Calculations on the Mg-Mg pair (Mg_Hf–Mg_Hf) in orthorhombic hafnium oxide (Pca2₁, No. 29) (charge -1, spin 1/2, about C1 symmetry, nucleus: Hf with 7 O at 2.04 to 2.50 Å, 3.25 Å from the atom with the most spin) with PBEsol on HSE06 geometries (remark: this charge is never the stable one; the electron may be partly the host's own; the isotropic part lacks core polarization) yield an isotropic ¹⁷⁷Hf hyperfine coupling a of -1.54 MHz and an axial ¹⁷⁷Hf hyperfine coupling b (A∥ = a + 2b) of 2.28 MHz.